Calculated properties

1. GaP (gallium phosphide), thin (11-20)-oriented layer, thickness of about 8 Å, with substitution of the outermost P by Sb: r²SCAN+rVV10 electron affinity 3.7 eV
2. ordered AlP0.5As0.5 (Pmn21), (1 0 0) face, 9.9 Å thick film: LDA electron affinity 4.9 eV
3. BiSbTe3 (R3m), 2D sheet, 1-layer: PBE+D3(BJ) (remark: doubtful) electron affinity 4.3 eV
4. WZ indium phosphide, (10-10) face, 14.4 Å thick film: PBE electron affinity 4.2 eV [lab value: InP (zincblende, F-43m): electron affinity = 4.35 eV (300 K)]
5. rutile (titanium dioxide), (1 1 0) face, 6.4 Å thick film: PBEsol electron affinity 5.0 eV [lab value: TiO2 (rutile, P42/mnm): electron affinity = 4 eV (single crystal, derived from Au barrier height, assuming effective mass 9 m0, Au Schottky barrier)]
6. BaBi2O4, sheet: PBE electron affinity 1.9 eV
7. HfSi2C3 (Cmc21), (1 1 0) face, 9.9 Å thick film: PBEsol electron affinity 3.1 eV
8. CdGeCl6 (R3), 2D sheet, 1-layer: PBE+D3(BJ) electron affinity 5.1 eV